Computed values

* orthorhombic LuNiC₂ in No. 38: DFT (r2SCAN) ω_p 3.40 eV, rms electron group velocity at E_F 4.76 ×10⁵ m/s, electrical resistivity times electron MFP 21.0 ×10⁻¹⁶ Ω m², min. plasma freq. 1.88 eV, largest principal plasma frequency 4.92 eV, product of bulk resistivity and mean free path (ρ_0λ) along the optimal axis 9.93 ×10⁻¹⁶ Ω m²